Computed values

trigonal SeSnSr₃ in P3m1, cell parameters taken from Sr₃GeSe; revPBE; calculated band gap 0.6 eV
monoclinic F₃NiP₃Ta₂ in Cm; r2SCAN+rVV10; calculated band gap 0.2 eV